{"formula": "Fe1 Ni1 Pt2", "sg": "P4/mmm", "xc": "r2SCAN", "electric field gradient Vzz at Fe [×10²¹ V/m²]": -2.46, "EFG asymmetry parameter η at the Fe site": 0.00, "electric field gradient Vzz at Ni [×10²¹ V/m²]": 1.02, "EFG asymmetry parameter η at the Ni site": 0.00, "modulus of the nickel nuclear quadrupole coupling e²Qq/h [MHz]": 4.00, "highest-frequency Ni NQR line [MHz]": 2.00}
{"formula": "Rb2NaLi2ReO6", "sg": "C2/m", "xc": "r2SCAN", "electric field gradient Vzz at Rb [×10²¹ V/m²]": 6.57, "EFG asymmetry parameter η at the Rb site": 0.68, "modulus of the rubidium nuclear quadrupole coupling e²Qq/h [MHz]": 21.2, "highest-frequency Rb NQR line [MHz]": 11.4, "electric field gradient Vzz at Na [×10²¹ V/m²]": -1.81, "EFG asymmetry parameter η at the Na site": 0.71}
{"formula": "C12H16Cl2N2Si", "sg": "P-1", "xc": "r2SCAN+rVV10", "electric field gradient Vzz at Cl [×10²¹ V/m²]": 12.8, "EFG asymmetry parameter η at the Cl site": 0.03, "modulus of the chlorine nuclear quadrupole coupling e²Qq/h [MHz]": 25.4, "highest-frequency Cl NQR line [MHz]": 12.7}
{"formula": "MgPdO3", "sg": "R3c", "xc": "r2SCAN", "electric field gradient Vzz at Mg [×10²¹ V/m²]": 0.84, "EFG asymmetry parameter η at the Mg site": 0.00, "modulus of the magnesium nuclear quadrupole coupling e²Qq/h [MHz]": 4.03, "highest-frequency Mg NQR line [MHz]": 1.21, "electric field gradient Vzz at O [×10²¹ V/m²]": 14.1, "EFG asymmetry parameter η at the O site": 0.78}
{"formula": "scheelite-type dysprosium niobate", "xc": "r2SCAN", "electric field gradient Vzz at Nb [×10²¹ V/m²]": 8.33, "EFG asymmetry parameter η at the Nb site": 0.00, "modulus of the niobium nuclear quadrupole coupling e²Qq/h [MHz]": 64.4, "highest-frequency Nb NQR line [MHz]": 10.7, "electric field gradient Vzz at O [×10²¹ V/m²]": 1.54, "EFG asymmetry parameter η at the O site": 0.15}
{"formula": "Ca1 Co4 Y1", "sg": "F-43m", "xc": "r2SCAN", "electric field gradient Vzz at Ca [×10²¹ V/m²]": 0.00, "electric field gradient Vzz at Y [×10²¹ V/m²]": 0.00, "electric field gradient Vzz at Co [×10²¹ V/m²]": -1.59, "EFG asymmetry parameter η at the Co site": 0.00, "modulus of the cobalt nuclear quadrupole coupling e²Qq/h [MHz]": 16.1, "highest-frequency Co NQR line [MHz]": 3.45}
{"formula": "LiNiSi4O10", "sg": "P2/c", "xc": "r2SCAN+U", "electric field gradient Vzz at Li [×10²¹ V/m²]": 0.05, "EFG asymmetry parameter η at the Li site": 0.87, "modulus of the lithium nuclear quadrupole coupling e²Qq/h [MHz]": 0.048, "highest-frequency Li NQR line [MHz]": 0.027, "electric field gradient Vzz at Ni [×10²¹ V/m²]": -3.65, "EFG asymmetry parameter η at the Ni site": 0.75}
{"formula": "Mo1 Ti1 Zn6", "sg": "P4/mmm", "xc": "r2SCAN", "electric field gradient Vzz at Ti [×10²¹ V/m²]": 1.70, "EFG asymmetry parameter η at the Ti site": 0.00, "modulus of the titanium nuclear quadrupole coupling e²Qq/h [MHz]": 10.1, "highest-frequency Ti NQR line [MHz]": 2.17, "electric field gradient Vzz at Mo [×10²¹ V/m²]": -3.55, "EFG asymmetry parameter η at the Mo site": 0.00}
{"formula": "Ga2 Ni1 Sm1", "sg": "Cmmm", "xc": "r2SCAN", "electric field gradient Vzz at Ni [×10²¹ V/m²]": -2.37, "EFG asymmetry parameter η at the Ni site": 0.07, "modulus of the nickel nuclear quadrupole coupling e²Qq/h [MHz]": 9.30, "highest-frequency Ni NQR line [MHz]": 4.66}
{"formula": "LaRhP", "sg": "I41md", "xc": "r2SCAN", "electric field gradient Vzz at P [×10²¹ V/m²]": -1.19, "EFG asymmetry parameter η at the P site": 0.43}
{"formula": "Ba1 Pd1 Te3 Y1", "sg": "Cmcm", "xc": "r2SCAN+rVV10", "electric field gradient Vzz at Pd [×10²¹ V/m²]": -3.87, "EFG asymmetry parameter η at the Pd site": 0.09, "modulus of the palladium nuclear quadrupole coupling e²Qq/h [MHz]": 61.8, "highest-frequency Pd NQR line [MHz]": 18.5}
{"formula": "Ag7 Ga1 Sn2 Zn2", "sg": "Cmmm", "xc": "r2SCAN", "electric field gradient Vzz at Zn [×10²¹ V/m²]": 1.62, "EFG asymmetry parameter η at the Zn site": 0.84, "modulus of the zinc nuclear quadrupole coupling e²Qq/h [MHz]": 4.79, "highest-frequency Zn NQR line [MHz]": 1.30, "electric field gradient Vzz at Ga [×10²¹ V/m²]": -1.26, "EFG asymmetry parameter η at the Ga site": 0.16}